Calculated properties

Calculations on MgCuO2 in P4/mmm with r2SCAN+D3(BJ) yield a heat of formation of -1.57 eV per atom.
With r²SCAN, we obtain for HfPt2O6 in P-31m a heat of formation of -1.61 eV per atom.
Calculations on ordered AgGaS0.5Se1.5 in #160 with DFT-LDA yield a heat of formation of -0.06 eV per atom.
With PET-OMAD-S (machine-learned potential), we obtain for ordered Sc0.5In0.5N in #166 a heat of formation of -0.94 eV per atom.
Calculations on Sc2Cu2GeSn in P3m1 with PET-OMAD-S (machine-learned potential) yield a heat of formation of -0.64 eV per atom.
With PET-OMat-S (machine-learned potential), we obtain for MgMnCu4Si2S8 in #6 a heat of formation of -0.62 eV per atom.
Calculations on CuIr3 in #65 with HSE yield a heat of formation of 0.18 eV per atom.
Calculations on Zr6GaZn in #187 with N12 yield a heat of formation of -0.23 eV per atom.